Within DFT-r2SCAN, La₂Pt₂O₇ [Fd-3m, cubic] is found to have a formation enthalpy of -2.12 eV/atom.

Within DFT-r2SCAN, the (001) surface of Lu2Mn2Si2C [C2/m] is found to have an E_surf of 1.43 J/m².

SrCa3La2Sb2O12 [P1] was studied in r2SCAN+rVV10, where its formation enthalpy equals -2.98 eV/atom.

GeSb₂Te₄ [R-3m, rhombohedral] was studied in the study of doping limits (r2SCAN+rVV10, against HSE06's band edges), where its n-type Fermi-level limit below E_C equals 0.49 eV and its p-type doping limit above the VBM equals -0.03 eV.

Within r2SCAN+rVV10, ordered Ga₀.₅Al₀.₅As₀.₅P₀.₅ [R3m, rhombohedral] is found to have a mass per unit volume of 3.93 g/cm3, a decomposition energy ΔE_d (compound minus competing phases) of 33 meV/atom and a cohesive energy of 3.90 eV/atom.

The (104) face of LaPt₂Al₂ [P4/nmm, tetragonal] was studied in DFT-PBEsol, where its E_surf equals 1.44 J/m².

The (10-11) face of PtB [R-3m, rhombohedral] was studied in DFT-r2SCAN, where its E_surf equals 1.89 J/m².

Ag₂ZnSiO₄ [I-4, tetragonal] was studied in DFT-HSE06, where its formation enthalpy equals -1.51 eV/atom.

Sc3Rh3SiP2 [P-62m] was studied in r2SCAN, from the elastic constants, where its v_L (polycrystal) equals 6.59 km s⁻¹, its polycrystalline transverse sound velocity equals 3.53 km s⁻¹ and its Debye characteristic temperature from elastic data equals 473 K.

The (100) face of B2 ZrPt was studied in DFT-r2SCAN, where its WF equals 4.55 eV.

Within DFT-PBEsol, the (110) face of Mg₂GeN₂ [P4₂/mbc, tetragonal] is found to have a WF of 4.15 eV.

FeCo5 [Cmmm] was studied in r2SCAN+rVV10, where its bulk modulus B equals 212 GPa.

Within DFT-r2SCAN, Ti₂TaInC₂ [P6₃/mmc, hexagonal] is found to have a formation enthalpy of -0.84 eV/atom.

Within DFT-r2SCAN, a Cᵢ center in Fe₄AlSi₃ [P4/mmm, tetragonal] is found to have a binding energy of an extra carbon atom to the host lattice of -2.28 eV, a V(host + one C atom) − V(host) of 9.4 Å³ and a difference in total cell magnetic moment (with minus without one interstitial C atom) of 0.00 Bohr magnetons.

The (110) face of Li₂SnTeO₆ [Pnn2, orthorhombic] was studied in r2SCAN+rVV10 (remark: from the mean of two faces 0.4 eV apart), where its semilocal IP equals 7.13 eV and its semilocal EA equals 3.75 eV.

Within DFT-r2SCAN, alpha-Zr [P6₃/mmc, hexagonal] (spin-paired calculation) is found to have a bulk modulus B of 95 GPa. Measurements on Zr (hcp, P63/mmc) find a bulk modulus of 89.8 GPa (polycrystal, 298 K).